When Tl6Cd2Br3Cl7 (Pm) is calculated with r2SCAN+rVV10, the magnetic moment per atom is 0.00 μ_B/atom.

We ran G0W0 with spin-orbit coupling on orthorhombic Ga5As3S3 (Pmm2, no. 25) and found that its calculated band gap is 1.94 eV.